First-principles data

MgPd2Ga (#194), Sn_Ga defect, 1 in 8 / optPBE-vdW (remark: doubtful: it includes the strain energy of another functional's geometry) / energy of substitution 0.4 eV
manganese ditelluride (MnTe2) (#205) / PBEsol / theoretical energy band gap 0.0 eV
Ba3Ge4 (#71), (100) surface, 10.6 Å film / HISS (remark: doubtful: it includes the strain energy of another functional's geometry) / surface energy γ 0.4 J/m^2
NbAu2 (#191) / r²SCAN / electronic DOS in a window of about ±0.2 eV centered on the Fermi energy 0.285 states/eV per atom / ⟨vF⟩ 6.602 10⁵ m/s
Ca2Ni4ZnP3 (#21), S_P defect (5-fold site), 1 in 9 / r²SCAN / energy of substitution 0.0 eV
Sc2Ni3Zn (#194) / MGGAC / theoretical energy band gap 0.0 eV
Ag2Cu5 (#139), (001) surface, 11.9 Å film / HSE06 / vacuum work function 4.2 eV
HfSeHBr (#160), freestanding sheet, 3 layers / HISS+SOC (remark: doubtful) / IP 6.8 eV
BaRuPtO6 (#149), (11-20) surface, 10.5 Å film / r²SCAN / theoretical energy band gap 0.3 eV
Cu3Au-type TiPt3, Si_Pt defect, 1 in 24 / r²SCAN / a-axis length 3.917 Å / average bond length at the dopant site (12 nearest neighbors) 2.749 Å / volume change per atom -0.317 %
AgZn2GaS4 (#121), (100) surface, 8.2 Å film / HISS / IP 7.2 eV
WMoIr3Co3 (#187), Pd_Co defect, 1 in 9 / HSE06 (remark: doubtful: it includes the strain energy of another functional's geometry) / energy of substitution -0.4 eV
Au3Ag2 (P4/m) / rSCAN / electronic DOS in a window of about ±0.4 eV centered on the Fermi energy 0.246 states/eV per atom
V11Fe (#71), (001) surface, 12.4 Å film / r²SCAN / vacuum work function 4.9 eV
Ca2Rh (#140), Vac_Ca^{0} defect, 24-atom cell, Ca-rich / PET-OMAD-S (machine-learned potential) / E_form 1.9 eV
Ba2ScPbO6 (Fm-3m), neutral Sc-on-Ba antisite, 30-atom cell, from the pure elements / HSE06 (remark: doubtful: it includes the strain energy of another functional's geometry) / E_form -3.0 eV
Ac2MnNiO6 (C2/m), neutral Ni vacancy, 40-atom cell, from the pure elements / r²SCAN / E_form 3.8 eV
Hf4ZrC5 (I4/m), (110) surface, 10.3 Å film / PET-OMat-S (machine-learned potential) / surface energy γ 2.6 J/m^2
Rb2Ag2HfS4 (#21), Sr_Rb defect, 1 in 8 / r2SCAN+rVV10 / theoretical max. energy gap near EF 2.133 eV / theoretical E_gap (HOMO-LUMO) 0.000 eV
InAl5Sb6 (Pm), Ge substituting for Al (site 3 of 5), 1 in 10 / PBEsol / a-axis length 7.661 Å / b 4.408 Å / lattice constant c 10.77 Å / average bond length at the dopant site (4 nearest neighbors) 2.735 Å / volume change per atom 0.524 %
Fe6Co2Pd3Ni (P4mm) / PBEsol / C13 174.9 GPa / C33 282.2 GPa / C44 122.8 GPa / largest atomic spin magnetic moment 2.969 μB / Poisson's ratio (Hill) 0.310
V2Ni9Ge (P4/mmm) / PBEsol / electronic DOS in a window of about ±0.4 eV centered on the Fermi energy 1.079 states/eV per atom / spin polarization around the Fermi energy 10.44 % / largest atomic spin magnetic moment 0.221 μB
Ti2TaNbC3 (#160), (11-20) surface, 7.7 Å film / r²SCAN / surface energy γ 3.3 J/m^2
BaLaS2F (#129) / PET-MAD-S 1.6 (machine-learned potential) / lowest ω_opt(Γ) (< 0 if imaginary) 24.81 cm⁻¹